r2SCAN meta-GGA run on La2Mn12P7 (#174) finished: nearest neighbours (Mn–P) = 2.32 Å, nearest neighbours (La–P) = 3.01 Å
r2SCAN meta-GGA run on Pd8Zn2Al (#12) finished: nearest neighbours (Pd–Al) = 2.57 Å, nearest neighbours (Pd–Zn) = 2.57 Å
r2SCAN meta-GGA run on Sr3Zn4 (#63) finished: nearest neighbours (Zn–Zn) = 2.64 Å, nearest neighbours (Sr–Zn) = 3.19 Å
r2SCAN+U run on ZnNiGe2O6 (#14) finished: nearest neighbours (Ge–O) = 1.72 Å, nearest neighbours (Zn–O) = 1.97 Å, nearest neighbours (Ni–O) = 2.04 Å
r2SCAN meta-GGA run on SrAuZnGe2 (#119) finished: nearest neighbours (Ge–Ge) = 2.51 Å, nearest neighbours (Au–Ge) = 2.62 Å, nearest neighbours (Zn–Ge) = 2.62 Å, nearest neighbours (Sr–Ge) = 3.35 Å
r2SCAN+rVV10 run on C16H12N4S2 (P-1) finished: nearest neighbours (H–N) = 1.02 Å, nearest neighbours (C–H) = 1.08 Å, nearest neighbours (C–N) = 1.31 Å, nearest neighbours (C–C) = 1.36 Å, nearest neighbours (C–S) = 1.68 Å
r2SCAN meta-GGA run on Zr2In (P63/mmc) finished: nearest neighbours (Zr–In) = 2.92 Å, nearest neighbours (Zr–Zr) = 3.03 Å
r2SCAN+rVV10 run on Rb3NpSe4 (P2/c) finished: nearest neighbours (Np–Se) = 2.70 Å, nearest neighbours (Rb–Se) = 3.28 Å